Computed values

At the HSE06 level, the (111) surface of Ir6Al2B in Fm-3m (13.6 Å film) shows a density of states N(E) averaged over approximately E$_F$ ± 0.2 eV of 0.365 states/eV per atom. According to LDA, an atomically thin sheet of ordered Sn$_{0.5}$Ge$_{0.5}$S$_{0.5}$Se$_{0.5}$ in P2$_1$/m, #11 (2 monolayers) has an ionization potential of 5.0 eV. At the PET-OMat-S (machine-learned potential) level, Sr$_3$Au$_2$Al$_7$ in R-3m, #166 shows a formation energy from the elements of -0.4 eV/atom. According to r2SCAN+rVV10, a substitutional Ru impurity at the Co site in CoPdGe$_4$ in R-3m, #166 (1-in-4 replacement) has a density of states N(E) averaged over approximately E$_F$ ± 0.4 eV of 0.336 states/eV per atom.